DFT results

r2SCAN on HSE06 geometries predicts that the Mo interstitial (Mo_i) in 4H-silicon carbide (4H polytype, charge +2, spin 1, about Cs symmetry, nucleus: Mo with 6 C at 2.13 to 2.30 Å and 6 Si at 2.20 to 2.57 Å, part of the defect and with the most spin) (remark: transition-metal guests' couplings missed their lab check; the ground state is unsure; the orbital term is left out, and may be large) has an isotropic ⁹⁵Mo hyperfine coupling a of 49.3 MHz and a molybdenum-95 axial hyperfine coupling b (A∥ = a + 2b) of -8.64 MHz.
rev-vdW-DF2 gives Al in place of one W atom 4.6 Å below the W(100) surface (remark: this method missed its lab check on pure metals) a substitution energy of Al for W relative to bulk Al and bulk W of 0.49 eV.